amorphous In-Ga-Zn oxide (In:Ga:Zn = 2:1:3), O atom (of those within 4 Å) whose 1s level changes most at an O vacancy (charge +2); r²SCAN ΔSCF (remark: not checked against measurements; a learned potential made the glass; some sites include a lasting rearrangement of the glass); dispersion (1 s.d.) of oxygen 1s core-level shifts among 30 sites 0.41 eV